First-principles data

Crystal & Symmetry & Functional & Result \\
\hline
AlGa3Ge2O10 & Cm & r2SCAN & mean separation ⟨d⟩ between gallium and its 6 closest neighbors 2.008 Å; mean separation ⟨d⟩ between aluminum and its 6 closest neighbors 1.943 Å \\
Ga2GeO5 & C2/c, no. 15 & r2SCAN & mean separation ⟨d⟩ between gallium and its 6 closest neighbors 1.993 Å \\
silver lanthanum gallium oxide (Ag3La2GaO6) & C2/m, no. 12 & HSE06 & mean separation ⟨d⟩ between gallium and its 6 closest neighbors 2.041 Å; mean separation ⟨d⟩ between lanthanum and its 6 closest neighbors 2.424 Å \\